indium gallium oxide (amorphous, 3 In per 1 Ga), O atom (neighbours In at 2.08 Å (which has 5 O), In at 2.11 Å (6 O), In at 2.12 Å (6 O)), melt-quench model no. 5, without defects, 1 eV smearing, energy calibration from the experimental ZnO peak position; LAK with a full core hole on r2SCAN geometries (remark: not checked against measurements; a learned potential made the glass); peak absorption cross section at the oxygen K edge (1st peak out of 3) 1.13 Mb; absolute height of the 2nd of 3 peaks in the oxygen K-edge absorption spectrum 0.60 Mb; σ_abs at the 3rd of 3 O K-edge peaks 0.78 Mb
vacuum-separated ZrO2 (111) slab containing 6 cation layers and constructed from the monoclinic structure (space group P21/c), clean surfaces, 2 Al substituting for Zr and 1 O vacancy per 49 Å² cell, dopants in the subsurface (second) cation layer; PBEsol on r2SCAN+rVV10 geometries (remark: the same calculation in r2SCAN+rVV10 missed its lab check); Al segregation energy with respect to the middle of the slab (negative values favor segregation) -0.383 eV per Al
first intermediate in the aqueous cleavage of the Si-O bond of Si(OH)3-OB(OH)3⁻ (a cluster model of borosilicate glass) by water (helped by NH3), 3 further explicit waters, etchant at 1 mol/L, associative path; at this point: adduct; ωB97M-V/SMD//B3LYP-D4; Wiberg bond order between the central Si and the leaving O 0.54; intrinsic atomic orbital partial charge on the central silicon atom 1.85 e; charge of the departing O atom in the intrinsic atomic orbital basis -0.89 e
indium zinc oxide (amorphous, 1 In per 2 Zn), O atom (bonded to 4 Zn; 2.82 Å from the defect) (the higher in coupling of 2 such) at interstitial H (charge -1; as H on metal; nearest metals Zn at 1.8 Å, In at 2.0 Å, Zn at 2.8 Å, Zn at 3.0 Å and In at 3.0 Å); HSE06 on r2SCAN geometries (remark: such values missed their lab check; a learned potential made the glass; usually not the lowest form at this charge); electric quadrupole coupling constant C_Q of the O-17 nucleus 2.19 MHz